Calculations on an F atom (bonded to Cl, and to Al of the surface) of intact adsorbed ClF3 on clean α-Al2O3(0001) slab (surface coverage 0.73 nm⁻²) with r²SCAN ΔSCF on r²SCAN+rVV10 geometries (remark: not checked against measurements; at best metastable, as a reacted form is lower) yield an initial-state part of the F 1s shift (relative to F bonded to Cl in gaseous ClF3, 1.71 Å from its heavy neighbour) of 0.59 eV.